Calculated properties

Compound	Space group	Method	r²SCAN energy gap with spin-orbit interaction [eV]
Na2NiH4	I4/mmm	r2SCAN + spin-orbit coupling	1.38